DFT results

1. ferroelectric lithium tantalate in #161, barium substitutional on lithium (BaLi): DD-RSH-CAM (remark: a further charge may be stable; this method missed its lab check) most positive stable charge 1 e, lowest stable defect charge state 0.00 e
2. cubic boron phosphide, tellurium substitutional on phosphorus (TeP): HSE06 (remark: a further charge may be stable; this method missed its lab check) most positive stable charge 1 e, lowest stable defect charge state 0.00 e